First-principles data

Formula  Space group  Case  Theory  Remark  Result
rock-salt MgO with 4 B for Mg and 2 Mg vacancies in 16 formula units  -  lowest arrangement found, stress-free, space group Cm, pseudocubic axes a ≤ b ≤ c, single domain at 0 K and fixed strain  DFT-LDA  not checked against measurements; the rock-salt cell is partly reconstructed; r2SCAN+rVV10 misses the rise in permittivity seen in real (Be,Mg)O films  permittivity between fields of ±1 MV/cm (along c) 7.64; polarization induced by 1 MV/cm (along c) 0.59 μC/cm²; energy density stored at 1 MV/cm (along c) 0.29 J/cm³
an O vacancy near the interface of SiO2 on Si0.75Ge0.25(110) strained to Si  -  0.1 Å into the Si0.75Ge0.25 from interface 1, total charge 0, reaction: Si-Si + H2O → Si-OH + H-Si  r2SCAN + harmonic transition-state theory  one path at one site in one model; an end point may not be fully relaxed; only H's modes are counted; no tunnelling; not checked against measurements  kinetic isotope effect on the forward rate, hydrogen over deuterium (at 125 °C) 4.1; kinetic isotope effect on the forward rate, hydrogen over deuterium (at 400 °C) 2.5; kinetic isotope effect on the reverse rate, hydrogen over deuterium (at 125 °C) 2.1; kinetic isotope effect on the reverse rate, hydrogen over deuterium (at 400 °C) 1.7
non-crystalline In-Ga oxide of metal composition In:Ga = 3:1  -  O atom (bonded to 3 In and 1 Ga; 2.90 Å from the defect) at an O vacancy holding one H (charge +1; as H on metal; the missing O was bonded to 2 In and 2 Ga; nearest metals Ga at 1.9 Å, In at 2.3 Å, Ga at 2.4 Å, In at 2.5 Å and Ga at 3.4 Å)  r2SCAN meta-GGA  not checked against measurements; a learned potential made the glass; the structure isn't a minimum in HSE06; includes a lasting rearrangement of the glass; without the cell's charged background, about 0.2 eV higher per unit of positive charge; with the core hole its sign may differ  initial-state O 1s binding-energy shift (relative to its element's mean in the defect-free film) 0.65 eV; initial-state O 1s binding-energy shift (relative to the same atom without the defect) 0.29 eV
non-crystalline In-Zn oxide of metal composition In:Zn = 1:5  -  In atom (bonded to 6 O at 2.10 to 2.32 Å), defect-free, quenched sample 6  LAK on r2SCAN geometries  such values missed their lab check, which had only other elements; a learned potential made the glass  quadrupole coupling C_Q of ¹¹⁵In 177 MHz
non-crystalline Ga-Zn oxide of metal composition Ga:Zn = 1:5  -  Zn atom (bonded to 4 O; 2.42 Å from the defect) at an O vacancy (charge +2; the missing O was bonded to 1 Ga and 3 Zn; nearest metals Zn at 2.2 Å, Zn at 2.4 Å, Zn at 2.8 Å, Ga at 2.9 Å and Ga at 3.1 Å)  r2SCAN meta-GGA  such values missed their lab check; a learned potential made the glass; includes a lasting rearrangement of the glass  quadrupole coupling C_Q of ⁶⁷Zn 23.4 MHz; field-gradient asymmetry η 0.35
monoclinic zirconia  P21/c  C_O-Ge_Zr pair, charge +4, at a 3-fold site of O, C1 symmetry, local vibrational mode: the 2nd highest of 3, mainly a stretch of O-C  r2SCAN meta-GGA  its lab check passed, but had no case like this  isotope shift of the harmonic wavenumber (¹³C in place of ¹²C at the defect's C) -35.4 cm-1; isotope shift of the harmonic wavenumber (¹⁸O in place of ¹⁶O at an O 1.28 Å from the defect's C) -26.2 cm-1
amorphous InGaZnO4 (cooled at 3 K/ps)  -  O atom (bonded to 1 In, 1 Ga and 2 Zn; 2.91 Å from the defect) at an O vacancy (charge +2; the missing O was bonded to 2 In and 1 Ga; nearest metals Ga at 2.3 Å, In at 2.5 Å, Zn at 2.6 Å, In at 2.9 Å and Zn at 3.2 Å)  HSE06 on r2SCAN geometries  such values missed their lab check; a learned potential made the glass; includes a lasting rearrangement of the glass  quadrupole coupling C_Q of ¹⁷O 4.64 MHz
amorphous In-Ga oxide (In:Ga = 1:5)  -  O atom (bonded to 1 In and 2 Ga; 3.11 Å from the defect) at interstitial H (charge -1; as a hydroxyl; nearest metals Ga at 2.6 Å, In at 2.7 Å, Ga at 2.8 Å, Ga at 3.1 Å and Ga at 3.2 Å)  r2SCAN meta-GGA  such values missed their lab check; a learned potential made the glass; metals trap two of the electrons, and in HSE06 such forms are almost never as stable as charge +1; includes a lasting rearrangement of the glass  quadrupole coupling C_Q of ¹⁷O 4.34 MHz; field-gradient asymmetry η 0.68
Ti-O bond breaking by HF2⁻(aq) in TiO2 modeled as a Ti(OH)3-OTi(OH)3 cluster  -  4 further explicit waters, etchant at 1 mol/L, a path on which the metal first binds the new group  r2SCAN-D4/SMD//B3LYP-D4  this method missed its lab check; the change with temperature is unreliable; the metal has fewer neighbors than in many solids, so may react far more easily than its film; the metal may hold too few waters; ωB97M-V's barriers on metals are below measured ones; forms with a further bridge, which can be much lower, were left out  log10 of the Eyring rate per bond in s⁻¹ (80 °C, 1 mol/L of etchant) 6.1
rutile (titanium dioxide)  -  Pd_Ti, charge -2, spin 1, about D2h symmetry, nucleus: O with 2 Ti at 1.86 Å and 1 Pd at 2.16 Å, 2.16 Å from the atom with the most spin, mean of 4 alike  HSE06 hybrid DFT  -  isotropic ¹⁷O hyperfine coupling a -30.1 MHz; axial ¹⁷O hyperfine coupling b (A∥ = a + 2b) -6.84 MHz; quadrupole coupling eQVzz/h of ¹⁷O -2.43 MHz; field-gradient asymmetry η 0.82; net spin on the atom (in its Voronoi cell) 0.082 electrons; net s spin on the atom (in its PAW sphere) 0.007 electrons
C(110):H diamond  -  reaction NH2(g) + H* → NH3(g) (abstraction by a radical) at a surface C atom, 1.07 nm² cell  HSE06-D3(BJ)//r2SCAN+rVV10  not checked against measurements  adsorption energy before reaction (negative if bound) -0.15 eV; reaction energy (from the separated reactants to the separated products) -0.59 eV; reaction energy (from the separated reactants to the adsorbed products, before desorption) -0.81 eV; desorption energy of the gaseous product 0.23 eV
non-crystalline In-Ga oxide of metal composition In:Ga = 2:1  -  O atom (neighbours In at 2.07 Å (which has 5 O), In at 2.07 Å (5 O), In at 2.09 Å (6 O)), defect-free, quenched sample 6, 1 eV broadening, energy scale calibrated to ZnO's measured peak  r2SCAN with a full core hole  such values missed their lab check; a learned potential made the glass  onset of the O K-edge absorption (where the cross-section reaches 0.25 Mb) 531.49 eV; centroid of the O K-edge absorption (over 528 to 548 eV) 538.46 eV; peak energy of the O K-edge absorption (1st of 4 peaks) 533.2 eV; peak energy of the O K-edge absorption (2nd of 4 peaks) 538.4 eV; peak energy of the O K-edge absorption (3rd of 4 peaks) 543.8 eV; peak energy of the O K-edge absorption (4th of 4 peaks) 546.8 eV
reaction Rh(acac)(cod)* → Rh(cyclo[CCH2CH2CHCHCH2CH2CH])(acac)* + H* on Rh(211)  -  acac: acetylacetonate, cod: 1,5-cyclooctadiene  RPBE//rev-vdW-DF2  -  activation barrier from the adsorbed reactant 0.28 eV; energy of the transition state relative to the gas-phase reactant 0.12 eV
the transition state of the gas-phase protolysis Nb(CH3)3Cl2 + HCOOH → Nb(HCOO)(CH3)2Cl2 + CH4  -  singlet path  ωB97X-D3(BJ)  -  Nb-C distance (breaking bond) 2.38 Å; Nb-C Mayer bond order (breaking bond) 0.76; H-O distance (breaking bond) 1.16 Å; H-O Mayer bond order (breaking bond) 0.58; Nb-O distance (forming bond) 2.20 Å; Nb-O Mayer bond order (forming bond) 0.41
zinc-blende SiGe  F-43m  B on Ge's site next to P on Ge's site, an ordered alloy, charge 0, Cs symmetry, local vibrational mode: the 9th highest of 10, in a phonon gap  r2SCAN meta-GGA  its lab check passed, but had no case like this  isotope shift of the harmonic wavenumber (¹⁰B in place of ¹¹B at the defect's B) 1.7 cm-1
alpha-Al2O3  R-3c  Hf on Al's site next to a vacancy of O, charge 0, spin 1/2, about C1 symmetry, nucleus: O with 4 Al at 1.85 to 2.02 Å, 3.27 Å from the atom with the most spin  DD-PBE0 on HSE06 geometries  -  isotropic ¹⁷O hyperfine coupling a -29.9 MHz; axial ¹⁷O hyperfine coupling b (A∥ = a + 2b) -4.96 MHz; quadrupole coupling eQVzz/h of ¹⁷O 2.30 MHz; net spin on the atom (in its Voronoi cell) 0.043 electrons
non-crystalline Ga-Zn oxide of metal composition Ga:Zn = 1:1  -  O atom (bonded to 2 Ga and 1 Zn; 2.88 Å from the defect) at an O vacancy holding one H (charge +1; as H on metal; the missing O was bonded to 2 Ga and 1 Zn; nearest metals Ga at 1.5 Å, Ga at 2.1 Å, Zn at 2.3 Å, Ga at 3.3 Å and Ga at 3.4 Å)  LAK on r2SCAN geometries  such values missed their lab check; a learned potential made the glass  quadrupole coupling C_Q of ¹⁷O 5.20 MHz
I-covered (6.0 atoms/nm²), Co/Si-terminated CoSi(100) surface with one H adatom added  -  1.17 nm² cell  optB88-vdW//rev-vdW-DF2  the same calculation in rev-vdW-DF2 missed its lab check on clean surfaces  formation energy (against H2(g)) -0.07 eV; change in adsorption energy from the clean surface (positive if weaker) 0.13 eV
MgF2(110)  -  ligand transfer F* + AlCl(CH3)2 → CH3* + AlFCl(CH3), which hands CH3 to a top Mg atom (originally bonded to 5 F; already with 1 CH3 in place of as many F), 1.58 nm² cell  ωB97M-V//r2SCAN+rVV10  r2SCAN+rVV10 missed its lab check on barriers; no saddle was found; the ligand ends on another atom  activation barrier (from the adsorbed state) 2.94 eV
ZrS2  P-3m1  1T polytype, in shear on (0001) along [1-100], other stresses relaxed  r2SCAN+rVV10  the indices depend on the axes' setting, which may be turned 180° about c from the usual one  stiffness of the softest long-wavelength acoustic wave (at 8.8% shear strain) 0.3 GPa
gas-phase ion-pair formation e⁻ + Hf(iPr)(NMe2)3 → Hf(NMe2)3⁺ + iPr⁻ + e⁻  -  -  B2GP-PLYP-D3(BJ)//ωB97X-D3(BJ)  not checked against measurements  thermochemical threshold energy at 0 K 8.59 eV
non-crystalline In-Zn oxide of metal composition In:Zn = 2:1  -  O atom (bonded to 4 In at 2.10 to 2.19 Å), defect-free, quenched sample 7  r2SCAN with semicore states  such values missed their lab check; a learned potential made the glass  quadrupole coupling C_Q of ¹⁷O 1.59 MHz
amorphous SiO2 with a free OH density of 1.4 nm⁻²  -  etch step (*O)2SiF2 + HF(g) + HF(g) → (*O)SiF3 + *OH + HF(g) (HF breaking the Si-O back bond, with a second HF as the proton's relay; once the site has reacted with 1 HF), at the Si that starts bonded to F at 1.58, F at 1.58, O at 1.59 and O at 1.61 Å, whose 1.59 Å bond breaks, 1.45 nm² cell  transition-state theory on r2SCAN+rVV10  this method missed its lab check on barriers; one patch of a glass that a learned potential made; one site of one small amorphous model; other bonds change too; the surface is metastable, as it has a lower form  log10 of the rate constant of crossing the barrier in s⁻¹ (from the adsorbed state, 25 °C) -7.1; log10 of the rate constant of crossing the barrier in s⁻¹ (from the adsorbed state, 250 °C) 0.6; log10 of the rate constant of crossing the barrier in s⁻¹ (from the adsorbed state, 600 °C) 4.6
Ru(PF3)4(ads) → Ru(PF3)3(ads) + PF3(ads) on mixed-terminated (Al/Ru) RuAl(110)  -  -  optB88-vdW//rev-vdW-DF2  this method puts whole depositions too far uphill  reaction energy (each species adsorbed separately) -0.78 eV
amorphous 4:1:1 indium-gallium-zinc oxide  -  O atom (bonded to 4 In; 3.61 Å from the defect) at an O vacancy holding one H (charge +1; as H on metal; the missing O was bonded to 3 In; nearest metals In at 2.1 Å, In at 2.3 Å, In at 2.5 Å, In at 3.1 Å and In at 3.2 Å)  r2SCAN meta-GGA  not checked against measurements; a learned potential made the glass; without the cell's charged background, about 0.2 eV higher per unit of positive charge; with the core hole its sign may differ  initial-state O 1s binding-energy shift (relative to its element's mean in the defect-free film) -0.10 eV; initial-state O 1s binding-energy shift (relative to the same atom without the defect) 0.03 eV
NbSi2  P6222  Mg migration by the vacancy mechanism, on Si's site, paired with a vacancy of Si, rich limits set by the pure elements or spontaneous vacancies, ignoring other compounds  RPBE on r2SCAN geometries  the same calculation in r2SCAN missed its lab check; diffusion in real samples may be far faster  activation energy of diffusion with equilibrium vacancies (Nb-rich) 2.24 eV; activation energy of diffusion with equilibrium vacancies (Si-rich) 3.03 eV
reaction IrCp(CO)2* → Ir(cyclo[CCHCHCHCH])(CO)2* + H* on Ir(111) precovered with 1.2 (Cp) per nm²  -  1.61 nm² cell  harmonic transition-state theory on RPBE//rev-vdW-DF2  may be too fast, as any rise to the separated fragments isn't counted  log10 of the reaction probability per collision from the gas (300 °C, if the layer doesn't block it) -2.0
the reactant complex of the gas-phase protolysis Al(CH3CH(CH3)O)(CH3)(NH2) + NH3 → Al(CH3CH(CH3)O)(NH2)2 + CH4  -  singlet  ωB97X-D3(BJ)  -  H-C distance (bond that the reaction forms) 3.12 Å; H-C Mayer bond order (bond that the reaction forms) 0.00
HZO  Pc  Sr_Hf-Sr_Hf pair, polar orthorhombic phase, Hf and Zr in alternate (001) planes, charge -1, spin 1/2, about C1 symmetry  r2SCAN on HSE06 geometries  this charge is never the stable one  net spin on all the Hf atoms -0.02 electrons; net spin on all the O atoms 1.00 electrons; net spin on all the Sr atoms 0.03 electrons; net spin on all the Zr atoms 0.00 electrons
(2×1)-reconstructed Ge(100) surface with one Ge–OH and one Ge–H per dimer, all Ge–OH on the same side of the row  -  surface O atom (bonded to H, and to Si of the adsorbate; donating an H bond to O; 0.2 Å above the adsorbate-free surface's top heavy atom) beside reacted SiHCl3 (split into Cl3HOSi (with OH from the slab, with no bond to the surface) and H (on Ge)), coverage 0.78 per nm²  PBEsol ΔSCF on r2SCAN+rVV10 geometries  its lab check passed, but had no case like this; other products may be lower  core-level O 1s binding energy (from the vacuum level of the adsorbate-free surface, calibrated to one measured line) 536.87 eV
disilicon dinitride oxide  Cmc21  N_O-N_O pair, charge -1, spin 1/2, about Cs symmetry, nucleus: Si with 1 O at 1.62 Å and 3 N at 1.72 Å, 4.17 Å from the atom with the most spin, mean of 2 alike  r2SCAN on HSE06 geometries  this charge is never the stable one; the isotropic part lacks core polarization  isotropic ²⁹Si hyperfine coupling a -5.09 MHz; axial ²⁹Si hyperfine coupling b (A∥ = a + 2b) -0.69 MHz
non-crystalline Ga-Zn oxide of metal composition Ga:Zn = 5:1  -  O atom (bonded to 3 Ga; 2.71 Å from the defect) at interstitial H (charge -1; as H on metal; nearest metals Ga at 1.6 Å, Ga at 2.7 Å, Ga at 3.2 Å, Ga at 3.2 Å and Zn at 3.4 Å)  r2SCAN meta-GGA  such values missed their lab check; a learned potential made the glass; usually not the lowest form at this charge; includes a lasting rearrangement of the glass  quadrupole coupling C_Q of ¹⁷O 5.37 MHz; field-gradient asymmetry η 0.39